Al2CoRu [Fm-3m, #225], Ru-site Fe, 1 in 8
functional: PBE
lattice constant a: 5.852 Å
mean distance from the doped site to its 8 nearest neighbours: 2.496 Å
change in volume per atom: -0.872 %

PbMg2, (110) slab, about 10 Å thick, with Sn for the outermost Pb
functional: r2SCAN
electron affinity: 3.39 eV

NaKTe(001) [Pnma, #62], 18.5 Å film
functional: LDA
electron affinity: 2.03 eV

GaIn2Sb3Te9, 2D sheet
functional: PBE0@PBE
calculated band gap: 0.95 eV

PtZrS4 [P2/m, #10]
functional: PBE+D3(BJ)
volume: 19.7 Å³ per atom

InAuO2 [R-3m, #166], neutral native Au interstitial, 28-atom cell
functional: AM05
density of states within about 0.4 eV of the Fermi level: 0.084 states/eV per atom

gamma-CuI [F-43m], neutral I interstitial, 32-atom cell
functional: r2SCAN
largest shift of a host atom: 0.790 Å

MoW3Si8 [P2/m, #10], Si-site As (site 4 of 4), 1 in 16
functional: PBE
lattice constant a: 4.564 Å
lattice constant b: 4.576 Å
lattice constant c: 7.919 Å
mean distance from the doped site to its 10 nearest neighbours: 2.671 Å
change in volume per atom: 1.100 %

ω-Ti(11-20), 4.5 Å film
functional: PBEsol
density of states within about 0.2 eV of the Fermi level: 2.220 states/eV per atom

Pd3Ti2(001) [Cmcm, #63], 6.8 Å film
functional: PBEsol
remark: doubtful: the cells may differ in a second way, such as a distortion that only some of them made, so their differences needn't come from the stated change
work function: 4.36 eV

InAl2N3 [Pm]
functional: SevenNet-0+D3(BJ) (machine-learned potential)
volume: 12.1 Å³ per atom

rutile-type PdF2(100) [P42/mnm, #136], 12.0 Å film
functional: vdW-DF-cx
work function: 6.72 eV

BiCdS2Br(010) [C2/m, #12], 8.0 Å film
functional: PET-MAD-S 1.6 (machine-learned potential)
surface energy: 0.35 J/m²

SnTiS4 [P2/m, #10]
functional: LDA
remark: doubtful: it includes the strain energy of another functional's geometry
formation energy: -0.91 eV per atom

TiVO4 [Cmmm], neutral Ti vacancy, 24-atom cell
functional: PBE
remark: doubtful: the average over energy may be far from the value at the Fermi level itself, and can even change the other way
density of states within about 0.4 eV of the Fermi level: 0.053 states/eV per atom

Mo6C5 [C2/m], (110) surface, 8.8 Å film
functional: r2SCAN+SOC
work function: 4.02 eV

NiIrGeSi(100) [Pmn21, #31], 5.3 Å film
functional: PET-OMat-S (machine-learned potential)
surface energy: 1.65 J/m²

scheelite-type MoSrO4(001) [I41/a, #88], 6.1 Å film
functional: PBE0@PBE
calculated band gap: 6.39 eV

L12 Pt3Ni [Pm-3m, #221]
functional: WC
density of states within about 0.4 eV of the Fermi level: 1.450 states/eV per atom
spin polarisation near the Fermi level: -27.81 %
largest spin moment on one atom: 0.677 μB

Ti8Si5Ge3 [P2/m], neutral Si vacancy (site 4 of 4), 32-atom cell
functional: r2SCAN
density of states within about 0.4 eV of the Fermi level: 0.597 states/eV per atom

CrNbGe(10-10) [P-62m, #189], 11.6 Å film
functional: r2SCAN
remark: doubtful: it includes the strain energy of another functional's geometry
surface energy: 2.59 J/m²

pseudobrookite Ti2MgO5(001), 5.1 Å film
functional: WC
remark: doubtful: it includes the strain energy of another functional's geometry
surface energy: 1.45 J/m²

Mg2GeSiN4 [Pc, #7]
functional: GLLB-SC
hole mass (harmonic mean over directions): 1.895 m_e

LaNi2SiGe [Fmm2]
functional: PBEsol
calculated band gap: 0.00 eV